Simulation summary

formula & space group & case & theory & result \\
\hline
MgSnO3 & Cmcm & - & PET-OMAD-S (machine-learned potential) & cell volume per atom 10.9 Å^3/atom \\
ZrTiAl2 & P4/mmm & - & PET-OMat-S (machine-learned potential) & maximum phonon frequency at Γ (simulation cell) 301.3 1/cm \\
TaW2Ru2 & I4/mmm & - & DFT-PBEsol & density of states within about 0.2 eV of the Fermi energy 1.168 states/eV per atom; Hill shear modulus 66.08 GPa; VRH Young's modulus 183.1 GPa; stiffness matrix element C11 333.3 GPa; stiffness matrix element C12 248.3 GPa; stiffness matrix element C13 243.6 GPa \\
lithium niobite (LiNbO2) & - & -2% (10-10) biaxial strain & HISS & theoretical VBM–CBM gap 2.55 eV \\
MgZn5O6 & P-3m1 & uniaxially strained by +1% along [0001] & rigid-ion Morse (force field) & total energy per atom referenced to zero strain 0.847 meV/atom; uniaxial normal stress (compression negative) 2.990 GPa \\
K2AgOBr & P4/mmm & - & MACE-MPA-0 (machine-learned potential) & E_f -1.24 eV/atom \\
Mg2ScZn & F-43m & - & PET-OMat-S (machine-learned potential) & cell volume per atom 19.9 Å^3/atom \\
NbTi3Si4 & Pm & - & HSEsol & theoretical VBM–CBM gap 0.00 eV \\